{"compound": "ZnCoSe2", "space_group": "R3m", "method": "r²SCAN+rVV10", "mean atomic volume [Å3/atom]": 21.7}